Computed values

## monoclinic IrLi$_2$Na$_2$O$_4$ (C2/m, No. 12)
mTASK results
maximum spin magnetic moment on a single atom: 0.660 μB

## BaSrCrO4 (P21/m)
r2SCAN+rVV10 results
maximum spin magnetic moment on a single atom: 1.553 μB

## tetragonal TaCrSr$_2$O$_6$ (I4/m, No. 87)
DFT-r2SCAN results
remark: not the ground state
maximum spin magnetic moment on a single atom: 2.503 μB

## rhombohedral Ni$_5$Ba$_6$O$_{15}$ (R32, No. 155)
DFT-r2SCAN results
maximum spin magnetic moment on a single atom: 1.619 μB

## cubic VK$_2$Br$_6$ (Fm$\bar{3}$m, No. 225), (111) surface plane, 17.6 Å thick film
DFT-r2SCAN results
maximum spin magnetic moment on a single atom: 1.179 μB

## rhombohedral Ni$_4$CaO$_8$ (R$\bar{3}$m, No. 166)
DFT-r2SCAN results
maximum spin magnetic moment on a single atom: 1.686 μB

## trigonal V$_2$RuBaO$_8$ (P$\bar{3}$m1, No. 164), (10$\bar{1}$0) surface plane, 4.8 Å thick film
DFT-HSE06 results
maximum spin magnetic moment on a single atom: 0.644 μB

## rhombohedral Sb$_2$Te$_3$, Mn dopant on a Sb site (MnSb), on 1 of 14 sublattice sites
r2SCAN0 results
maximum spin magnetic moment on a single atom: 4.508 μB

## tetragonal PdMn$_2$Hf$_3$ (P4/mmm, No. 123), (110) surface plane, 9.0 Å thick film
HSEsol results
remark: doubtful: the cells may differ in a second way, such as a distortion that only some of them made, so their differences needn't come from the stated change
maximum spin magnetic moment on a single atom: 3.855 μB

## monoclinic VMo$_2$Se$_5$Te (Cm, No. 8), freestanding sheet, 1-layer slab
rVV10 results
maximum spin magnetic moment on a single atom: 0.699 μB

## monoclinic TiFe$_2$O$_5$ (C2/c, No. 15)
DFT-PBEsol results
maximum spin magnetic moment on a single atom: 3.390 μB

## monoclinic MnKF$_4$ (P2$_1$/c, No. 14)
DFT-HSE06 results
maximum spin magnetic moment on a single atom: 3.443 μB
measured: ordered moment 3.06 μB (for Mn, low temperature, neutron diffraction)

## tetragonal CrCs$_4$Te$_4$ (I$\bar{4}$2m, No. 121), (110) surface plane, 5.3 Å thick film
DFT-HSE06 results
maximum spin magnetic moment on a single atom: 3.169 μB

## trigonal CrCdRbCl$_6$ (P312, No. 149)
GAM results
maximum spin magnetic moment on a single atom: 3.108 μB

## Ca5CoO6 (C2/m)
DFT-PBEsol results
maximum spin magnetic moment on a single atom: 2.545 μB

## orthorhombic PuI$_3$ (Cmcm, No. 63), freestanding sheet, 2 layers thick
LDA+U results
maximum spin magnetic moment on a single atom: 4.903 μB